DFT results

AM05 predicts that ZrIn (#221) has a density of states N(E) averaged over approximately E_F ± 0.2 eV of 1.293 states/eV per atom and a mean Fermi velocity ⟨v_F⟩ of 3.197 10⁵ m/s.
DFT-LDA predicts that CsCl-type RuSi (Pm-3m) (+2.4% shear strain between [001] and [110]) (remark: doubtful) has a density of states N(E) averaged over approximately E_F ± 0.2 eV of 0.123 states/eV per atom.